[DFT-r2SCAN] TiNb3CN3 in P3m1, +1.6% biaxial strain in the (0001) plane, other dimensions held: calculated E_gap = 0.00 eV
[rVV10] ZrSi3S8 in C2/m: configurational energy (P-3m1 ordering taken as zero) = 1.107 meV/atom